[r²SCAN] amorphous mixed oxide of indium, gallium and zinc in the atomic proportions 1:1:4, O atom (bonded to 3 In and 1 Zn; 3.21 Å from the defect) at an O vacancy (charge +2; the missing O was bonded to 1 In, 1 Ga and 1 Zn; nearest metals In at 2.2 Å, Zn at 2.3 Å, Ga at 2.8 Å, Zn at 3.1 Å and Zn at 3.4 Å) (remark: such values missed their lab check; a learned potential made the glass): ¹⁷O quadrupole coupling constant (C_Q) = 1.70 MHz, EFG asymmetry parameter η = 0.77
[r²SCAN] metal-insulator-metal stack of monoclinic (010) ZrO2 with (001) TiN electrodes, O atom (bonded to 3 Zr at 2.13 to 2.35 Å and 1 Ti at 2.15 Å; 2.2 Å into the monoclinic ZrO2(010) from the electrode's outer plane) in a stack (remark: one small model of the interface; the stack has a lower, rebuilt form; the stack's own moments are left out): oxygen net charge from Bader partitioning of the ground-state density = -1.37 e, screening charge (electrons gained) on the core-hole atom in bands within roughly 1 eV of EF = -0.01
[PBE0-D3(BJ)/SMD//B3LYP-D4] reaction of HF with SiF(OH)2(CH2SiH3) in water to give SiH3(CH3) and SiF2(OH)2, 1 M in pure H2O, no dissociation, no explicit solvent waters (remark: checked against only a few measurements; the continuum hydrates HF too weakly): Gibbs free energy of reaction at 25 °C = -113.0 kJ/mol
[transition-state theory on r2SCAN+rVV10] clean (111) facet of Cu, 3-hexyne adsorbed, supercell area 0.88 nm², p_gas = 10 Pa: log10 of the equilibrium fractional coverage by the intact molecule at 250 °C, ignoring reactions = 0.0
[HSE06-D3//r2SCAN+rVV10] InMe3 adsorbed on hydroxylated monoclinic ZrO2(-111), with 4.5 bridging OH per nm², molecular adsorbate, areal density 0.75 nm⁻² (remark: not checked against measurements; a bond of the surface opens): energy of adsorption, negative when adsorption is favorable = -1.53 eV
[HSE06 on r2SCAN geometries] amorphous mixed oxide of indium, gallium and zinc in the atomic proportions 3:1:2, H atom (neighbours Zn at 1.77 Å (which has 4 O), In at 1.88 Å (5 O); nearest O at 2.40 and 2.66 Å) at interstitial H (charge -1; as H on metal; nearest metals Zn at 1.8 Å, In at 1.9 Å, Zn at 2.5 Å, In at 2.7 Å and Ga at 3.3 Å) (remark: such values missed their lab check, which had only other elements; a learned potential made the glass; usually not the lowest form at this charge; includes a lasting rearrangement of the glass): nuclear quadrupole coupling constant C_Q of ²H = 0.060 MHz, EFG asymmetry parameter η = 0.26
[PBE0-D3(BJ)//ωB97X-D3(BJ)] gaseous MoOF, name: fluorooxomolybdenum (remark: not checked against measurements): vertical ionization energy = 8.68 eV, adiabatic ionization energy = 8.53 eV, EA (vertical) = 1.10 eV, EA_ad = 1.13 eV, vertical detachment energy of the anion = 1.17 eV
[HSE06 on r2SCAN+rVV10 geometries] cation-codoped polar orthorhombic HfO2 containing Al (3.12% of cation sites) and Ta (3.12% of cation sites), no applied stress, one quasirandom Hf30AlTaO64 supercell, single-domain homogeneous reversal, Pbcm-mediated, O crossing from one side of the cation planes to the other: theoretical energy band gap (at the transition state) = 5.4 eV
[ωB97X-D3(BJ)] ligand-exchange pathway from AlH(CH3)2 + SiCl4 to AlH(CH3)Cl + SiCl3CH3 in the gas phase: ΔSr(T = 298 K, P = 1 bar) = 8.2 J/(mol K), ΔZPE_rxn = 5.0 kJ/mol
[r2SCAN+rVV10] a shorted capacitor of wurtzite GaN (0001) between N-ended NbN(111) electrodes, 8 cation planes thick, rock-salt NbN strained to fit the film, abrupt single-domain model, planes counted from the interface that the polarization points away from (remark: not checked against measurements): layer-averaged cation Bader charge (cation layer 1) = 1.60 e, layer-averaged cation Bader charge (cation layer 2) = 1.62 e, layer-averaged cation Bader charge (cation layer 3) = 1.62 e, layer-averaged cation Bader charge (cation layer 4) = 1.62 e, layer-averaged cation Bader charge (cation layer 5) = 1.62 e, layer-averaged cation Bader charge (cation layer 6) = 1.62 e
[r2SCAN+rVV10] chlorinated monoclinic HfO2(-111), with 2.3 terminal Cl and 6.9 bridging Cl per nm², bis(cyclopentadienyl)ruthenium adsorbed, 1.31 nm² cell (remark: includes the strain of a crowded layer): d_min(C_molecule–Cl_surface) = 3.33 angstrom, q_Bader of the adsorbed molecule = 0.02 e
[r²SCAN] β-Ga2O3:Si (C2/m, [Si] = 6.3×10²⁰ cm⁻³, on 1.67% of Ga sites), charge-neutral periodic doping, site bonded to 4 oxygen atoms, cell fixed to the undoped r2SCAN lattice, no spin-orbit interaction (remark: the same calculation in HSE06 missed its lab check): rigid-band optical effective mass of the undoped host along the a axis at the same electron density = 0.398 m_0, optical (conductivity) effective mass of electrons in the b direction (undoped host, RBA, same carrier density) = 0.391 m_0, m_opt along c* of the pristine host under rigid-band electron doping to the same carrier concentration = 0.382 m_0
[r2SCAN+rVV10//rev-vdW-DF2] adsorbed RuO on Ru(0001) with preadsorbed Si at 15.7 atoms/nm², supercell area of 1.02 nm² (remark: the same calculation in rev-vdW-DF2 missed its lab check on clean surfaces; the layer is metastable): formation energy relative to Ru(s), H2O(g) and H2(g) = -0.64 eV, ΔE_ads relative to the clean surface (positive = weaker adsorption) = -1.95 eV
[r2SCAN-D4//PBE0-D3(BJ)] the gas-phase reaction Mg(OMe)2 + NH3 → Mg(NH2)(OMe) + MeOH (remark: not checked against measurements; the saddle lies below the separated products; the reactants first form a complex; the barrier from the reactants' complex may be much higher): Δ‡H (one step, 298 K, from separated reactants) = -41.7 kJ/mol
[r2SCAN with HSE06 band edges] β-Si3N4 (space group P63/m), Nb on Si's site (remark: this method missed its lab check on levels): zero-phonon line for electron capture in charge state +1 = 3.03 eV, dFC (electron capture, initial charge state +1) = 0.64 eV, avg. phonon energy (e⁻ capture at q = +1) = 107 meV, Huang–Rhys factor (lower bound) for electron capture in the +1 charge state = 6.0, classical ΔEb for nonradiative electron capture at charge +1 = 2.20 eV, free-to-bound emission linewidth at 300 K (electron capture in charge state +1) = 0.63 eV
[ωB97X-D3(BJ)] gaseous NHSiMe3⁺, singlet, rearranged, cation of: trimethylsilylaminyl radical: energy of zero-point vibrations = 3.543 eV
[PBEsol ΔSCF on r2SCAN+rVV10 geometries] OH-covered β-Ga2O3(010) (terminal hydroxyl density 5.8 nm⁻², bridging hydroxyl density 5.8 nm⁻²), N atom (in C9H24HfN3; bonded to 2 C and Hf; one of 3 alike) of the adsorbed product of the step O-H* + Hf(NEtMe)4 → O-Hf(NEtMe)3* + HNEtMe, 0.73 nm⁻² coverage (remark: its lab check passed, but had no case like this; the product may have lower forms): N 1s core ionization energy (relative to the vacuum level of the surface with no adsorbate, calibrated using one experimental peak) = 401.92 eV
[ωB97X-D3(BJ)] the reactant complex of the gas-phase abstraction Rh(acac)3 + OH → Rh(CH3C(O)CHC(CH2)O)(acac)2 + H2O, doublet; acac: acetylacetonate: S − S(separated reactants) at 298 K and 1 bar = -122.0 J/(mol K), d(C–O) of the additional bond between the reactants = 2.34 angstrom, C-O Mayer bond order (extra bond between the reactants) = 0.22, overall charge on the first reactant's atoms by Hirshfeld (stockholder) partitioning = 0.17 e, fragment spin population of reactant 1 = 0.22
[LAK ΔSCF on r2SCAN geometries] amorphous mixed oxide of indium, gallium and zinc in the atomic proportions 2:2:1, random atom, pristine structure (remark: not checked against measurements; a learned potential made the glass): O 1s XPS binding energy shift from the oxygen average of the defect-free film, mean of the 4 sites coordinated to 3 In and 1 Ga = 0.23 eV, O 1s XPS binding energy shift from the oxygen average of the defect-free film, mean of the 6 sites coordinated to 3 In and 1 Zn = -0.05 eV, O 1s XPS binding energy shift from the oxygen average of the defect-free film, mean of the 13 sites coordinated to 1 In and 2 Ga = 0.37 eV, O 1s ⟨ΔEb⟩ over the 3 sites with bonds to 1 In, 2 Ga and 1 Zn (zero at the mean O binding energy of the film without defects) = 0.42 eV, O 1s ⟨ΔEb⟩ over the 8 sites with bonds to 1 In, 1 Ga and 1 Zn (zero at the mean O binding energy of the film without defects) = -0.34 eV, O 1s ⟨ΔEb⟩ over the 3 sites with bonds to 1 In, 1 Ga and 2 Zn (zero at the mean O binding energy of the film without defects) = 0.60 eV
[RPBE + transition-state theory with a kT/h prefactor] a regular Si-Si bond near the interface of SiO2 on Si0.75Ge0.25(001) strained to Si, 1.6 Å into the Si0.75Ge0.25 from interface 1, total charge 0, reaction: Si-Si + NH3 → Si-NH2 + H-Si (remark: one path at one site in one model; not checked against measurements): base-10 logarithm of the reverse rate constant (s⁻¹) including zero-point energy at 125 °C = -5.5, base-10 logarithm of the reverse rate constant (s⁻¹) including zero-point energy at 400 °C = 2.2
[r²SCAN] amorphous In-Ga-Zn oxide (In:Ga:Zn = 2:1:2), O atom (bonded to 2 In and 1 Zn; 2.96 Å from the defect) at an O vacancy holding two H (charge 0; as two H on metals; the missing O was bonded to 2 In and 2 Zn; nearest metals In at 2.2 Å, In at 2.2 Å, Zn at 2.6 Å, Zn at 3.1 Å and In at 3.7 Å) (remark: not checked against measurements; a learned potential made the glass; with the core hole its sign may differ): initial-state O 1s core-level shift (CLS) from the mean O binding energy in the defect-free film = -0.32 eV, initial-state O 1s core-level binding energy shift relative to the same atom in the defect-free structure = -0.15 eV
[harmonic transition-state theory on optB88-vdW//rev-vdW-DF2] the reaction COH* → OH* + C* on Si-terminated tetragonal MoSi2(112) (remark: the same calculation in rev-vdW-DF2 missed its lab check on barriers; the surface itself rearranges): log10 of the reverse rate coefficient in s⁻¹ per surface site at 300 °C, for unit coverages of the reacting species = -5.4
[HSE06 (partly with r2SCAN force constants) + T-matrix] 3C-SiC (space group F-43m), Mn on Si's site, charge +1, 2 unpaired electrons (remark: not checked against measurements; the defect's scattering is probably a little low; a weak resonance can come from the cell's size; leaves out scattering by the defect's spin or reorientation; from a small supercell, whose images affect the defect strongly): frequency of resonant phonon scattering = 6.5 THz
[LAK] H_i in an m-HfO2(010) stack with TiN(001) electrodes on both sides, defect in the m-HfO2 layer, 7.8 Å away from the electrode's terminating plane at interface 1, at a density of 9.4 × 10¹³ cm⁻² (remark: one site in one model; only one void was searched; not checked against measurements): defect formation energy at the electrode Fermi level, referenced to H2 molecules = 0.51 eV